Computed values

oxygen-vacancy–fluorine complex near the interface of an amorphous HfO2 film on amorphous In2O3 (5.4 Å into the a-HfO2 from interface 1) was studied in HISS (remark: one site in one model; shallow levels aren't counted), where its stable charge state across the a-In2O3 band gap equals 1 e.